Computed values

HISS gives interstitial H in amorphous InGaZnO4 (168-atom sample no. 5, Fermi level at the conduction band minimum, against ½H2) (remark: a learned potential made the glass; not checked against measurements) a formation energy at the most stable site in charge state -1 (hydride only at charge -1) of 0.06 eV.